DFT results

Formula  Symmetry  Method  Field gradient Vzz (Sn) [×10²¹ V/m²]  Field gradient's asymmetry (Sn)
TlCu2SnCl8  P-1, No. 2  r2SCAN+U+rVV10  -10.2  0.41